When monoclinic lanthanum orthophosphate is calculated with r2SCAN meta-GGA, the Pugh ratio (K/G) is 2.17, the longitudinal wave velocity is 6.10 km s⁻¹, the vt is 3.26 km s⁻¹, the mean sound velocity vm is 3.64 km s⁻¹, the θD is 463 K and the κL,min is 1.3 W/m·K.
We ran r2SCAN meta-GGA on YRhCu2 (space group I4/mmm, tetragonal) and found that its average volume per atom is 15.6 A^3/atom.
When Ca2SnTe3 (space group P-3m1, trigonal) is calculated with r2SCAN+rVV10, the average electron effective mass is 0.44 mₑ.
We ran r2SCAN meta-GGA on LiB5O7(OH)2 (space group P21/c, monoclinic) and found that its heat of formation is -2.33 eV per atom.
When PdP3O9 (space group Cc, monoclinic) is calculated with HSE06 hybrid DFT, the theoretical Eg is 2.42 eV.
We ran r2SCAN meta-GGA on YNiAs2 (space group P4/nmm, tetragonal) and found that its Ni–As nearest-neighbor distance is 2.36 Å, its nearest-neighbour As–As distance is 2.78 Å and its Y–As nearest-neighbor distance is 3.00 Å.
When YFe2Br8 (space group Cm, monoclinic) is calculated with r2SCAN+U+rVV10, the largest sphere-integrated spin magnetic moment is 3.84 Bohr magnetons.
When Sc4CuZnGa2 (space group R-3m, rhombohedral) is calculated with r2SCAN meta-GGA, the shear elastic modulus is 52.7 GPa, the Young's modulus E is 132 GPa, the Poisson's ratio is 0.25, the calculated density is 5.12 g/cc, the bulk modulus (K) is 88.3 GPa and the AU is 0.99.
When VCrAl (space group C2/m, monoclinic) is calculated with r2SCAN meta-GGA, the average volume per atom is 14.1 A^3/atom.
When Zr3N2 (space group R-3m, rhombohedral) is calculated with r2SCAN meta-GGA, the average Bader charge of N is -1.93 e.
We ran r2SCAN meta-GGA on Mg5ZnGa4 (space group P4/mmm) and found that its free-carrier plasma frequency is 9.24 eV, its vF,rms is 13.8 ×10⁵ m/s, its resistivity–mean free path product (ρλ) is 8.31 ×10⁻¹⁶ Ω m², its lowest Drude plasma frequency is 9.22 eV, its largest principal value of ωp is 9.24 eV and its resistivity–mean free path product along the best axis is 8.16 ×10⁻¹⁶ Ω m².
We ran HSE06 hybrid DFT on arsenic(III) sulfide (space group R-3m, rhombohedral) and found that its theoretical Eg is 1.28 eV. Measurements on As2S3 (monoclinic, P21/c) find a band gap of 2.5 eV.
When Sr12Au5In (space group Immm, orthorhombic) is calculated with r2SCAN meta-GGA, the principal EFG component Vzz at the In site is -7.42 ×10²¹ V/m², the electric field gradient asymmetry η at the indium nucleus is 0.71, the unsigned quadrupole coupling constant (QCC) of In is 138 MHz and the highest NQR transition frequency for In is 22.1 MHz.
When NiMnSe4 (space group P2/m, monoclinic) is calculated with r2SCAN+rVV10, the average QTAIM atomic volume of Ni is 10.4 Å3, the average QTAIM atomic volume of Mn is 10.2 Å3 and the average QTAIM atomic volume of Se is 24.1 Å3.
We ran r2SCAN meta-GGA on V3Ru4Ga (space group Pmmm, orthorhombic) and found that its C44 is 116 GPa, its C55 is 121 GPa and its C66 is 116 GPa.
We ran HSE06 hybrid DFT on potassium yttrium carbonate (space group C2/c, monoclinic) and found that its theoretical Eg is 6.19 eV.